Simulation summary

Q: What does DD-RSH-CAM give for interstitial Ag in CuAu-ordered GaAlAs2 (P-4m2) (an ordered alloy)?
A: The distance from the Ag atom to its nearest neighbour, Ga (charge +1) is 2.60 Å.

Q: What does HSE06 hybrid DFT give for an interstitial silver atom in zinc-blende GaAs?
A: The distance from the Ag atom to its nearest neighbour, Ga (charge +1) is 2.61 Å.